First-principles data

Q: What does r2SCAN+rVV10 give for Ti-doped polar orthorhombic Hf₀.₅Zr₀.₅O₂ (Pca2₁) with Ti on 6.25% of cation sites ((111) film at -2% biaxial strain, one quasi-random Hf15Zr15Ti2O64 cell, uniform polarization reversal with the polar and spacer layers swapping roles) (remark: not checked against measurements)?
A: The switching barrier is 47.7 meV per formula unit, the energy of the reversed state relative to the start, with the dopants left in place is -0.3 meV per formula unit, the spontaneous polarization (half the charge switched along c) is 58.7 μC/cm² and the spontaneous polarization (normal to the film) is 35.0 μC/cm².

Q: What does r2SCAN + T-matrix and Boltzmann transport give for antimony incorporated on the zinc sublattice in ZnInGaO₄ in R3m (ordered model, charge +3, no free-carrier scattering, 1e20 defects/cm³) (remark: this method missed its lab check on dopants that give free carriers; the defect's scattering is probably a little low; the real, disordered material conducts heat much less well)?
A: The mean phonon-defect scattering rate (0.5 THz) is 0.076 ns⁻¹, the mean phonon-defect scattering rate (1 THz) is 1.3 ns⁻¹, the mean phonon-defect scattering rate (1.5 THz) is 9.8 ns⁻¹, the mean phonon-defect scattering rate (2 THz) is 71 ns⁻¹, the mean phonon-defect scattering rate (3 THz) is 87 ns⁻¹ and the mean phonon-defect scattering rate (4 THz) is 110 ns⁻¹.

Q: What does rev-vdW-DF2 give for Pt(acac)2 adsorbed on the clean Cu(111) surface (coverage 0.67 per nm², intact)?
A: The shortest bond from adsorbate Pt to surface Cu is 2.88 Å.

Q: What does r2SCAN on r2SCAN+rVV10 geometries give for a surface Mo atom (bonded to O and 10 Mo, and to O of the adsorbate; 1.1 Å below the adsorbate-free surface's top heavy atom) beside intact adsorbed tBuCOOH on Mo(110), with half a layer of O in threefold hollows (2×1) (coverage 0.89 per nm²)?
A: The Bader charge of Mo (ground state) is 0.52 e and the Bader charge of Mo (with the core hole, counting its charge) is 0.09 e.

Q: What does B2GP-PLYP-D3(BJ)//ωB97X-D3(BJ) give for the gas-phase dissociative electron attachment e⁻ + In(CH2SiMe3)Cl2 → In(CH2SiMe3)Cl + Cl⁻ (remark: not checked against measurements)?
A: The thermochemical threshold energy at 0 K is 0.35 eV.

Task: estimate the ωB97M-V/SMD//B3LYP-D4 with no outer waters result for the NbF₇²⁻ ion in water solution (capped trigonal prismatic, singlet).
Answer: lowest Wiberg bond order from Nb to F 0.56 and highest Wiberg bond order from Nb to F 0.62

Q: What does rev-vdW-DF2 give for the NH₂ adlayer on the Si-terminated Mo₅Si₃(110) surface (1.01 nm² cell) (remark: the surface itself rearranges)?
A: The work function (9.9 per nm²) is 2.88 eV, the mean Bader charge per adsorbate (9.9 per nm²) is -0.66 e, the work function (11.9 per nm²) is 2.66 eV, the mean Bader charge per adsorbate (11.9 per nm²) is -0.67 e, the work function (13.9 per nm²) is 2.51 eV and the mean Bader charge per adsorbate (13.9 per nm²) is -0.71 e.

Task: estimate the DFT-r2SCAN result for an In atom (bonded to 5 O; 3.65 Å from the defect) at an O vacancy (charge +2; the missing O was bonded to 1 In and 2 Ga; nearest metals In at 2.1 Å, Ga at 2.2 Å, Ga at 2.3 Å, Ga at 2.7 Å and Ga at 3.2 Å) in amorphous indium-gallium oxide (1:1 In:Ga) (remark: not checked against measurements; a learned potential made the glass; includes a lasting rearrangement of the glass; without the cell's charged background, about 0.2 eV higher per unit of positive charge; with the core hole its sign may differ).
Answer: initial-state In 1s binding-energy shift (relative to its element's mean in the defect-free film) -0.08 eV and initial-state In 1s binding-energy shift (relative to the same atom without the defect) 0.15 eV

Q: What does DFT-r2SCAN give for planar-constrained hexagonal h-AlN with 50% of the cations replaced by Sc (clamped to the wurtzite phase's (0001) plane at 0% biaxial strain, one quasi-random Al24Sc24N48 cell) (remark: not checked against measurements)?
A: The energy relative to the wurtzite film is 100.6 meV per formula unit.

Task: estimate the ωB97M-V//PBE0-D3(BJ) result for the gas-phase reaction Al(CH3CH(CH2)CH3)2(iPr-amd) → AlH(CH3CH(CH2)CH3)(iPr-amd) + CH3C(CH2)CH3 (iPr-amd: N,N'-diisopropylacetamidinate) (remark: this method missed its lab check).
Answer: reaction enthalpy at 298 K 108.6 kJ/mol

Task: estimate the transition-state theory on rev-vdW-DF2//r2SCAN+rVV10 (no better than guessing on published processes) result for the initial uptake of tricarbonyl(trimethylenemethane)ruthenium after the inhibitor acetylacetone (enol) (100 Pa; a full layer wherever it stays) on bare Ru(0001) versus β-Si3N4(0001) with 6.0 OH and 6.0 NH per nm² (precursor at 10 Pa) (remark: this method missed its lab check on sticking probabilities; first steps on ideal surfaces, not a film's selectivity; the slab has a lower form; this approach missed its lab check on selectivity; uptake on Ru(0001) is rough; uptake on hydroxylated Si3N4 may be too low).
Answer: log10 of the uptake rate on Ru(0001) over that on hydroxylated Si3N4 (150 °C) 3.7

Q: What does DD-r2SCAN give for fluorine incorporated on the oxygen sublattice complexed with phosphorus incorporated on the silicon sublattice in alpha-quartz SiO₂ (in its lowest form at each charge) (remark: not checked against measurements)?
A: The transition level above valence band (0/-2) is 9.31 eV, the pressure coefficient of the transition level's height above the valence band (0/-2) is -40 meV/GPa and the pressure coefficient of the transition level's depth below the conduction band (0/-2) is 169 meV/GPa.

Q: What does ωB97X-D3(BJ) give for gaseous SeMe(CF3) (name: methyl(trifluoromethyl)selenium)?
A: The zero-point energy is 1.424 eV.

Task: estimate the PBE0-D3(BJ)//ωB97X-D3(BJ) result for the gas-phase dissociation MgCl(SMe) → MgCl + SMe (remark: not checked against measurements).
Answer: bond dissociation energy at 0 K 3.03 eV

Q: What does ωB97M-V//ωB97X-D3(BJ) give for the reaction Al(O₂CH)₃(g) + e⁻ → Al(O₂CH)₂⁺(g) + O₂CH(g) + 2e⁻ (remark: not checked against measurements)?
A: The thermochemical threshold energy at 0 K is 12.12 eV.

Task: estimate the r2SCAN on r2SCAN+rVV10 geometries result for the adsorbed product of the step OH* + aniline → NHPh* + H2O on hydroxylated (111) surface of MgO with a bridging OH coverage of 13.1 nm⁻² (coverage 1.09 per nm²) (remark: the product may have lower forms).
Answer: shift of the vacuum level by the adsorbate (relative to the adsorbate-free surface) 1.39 eV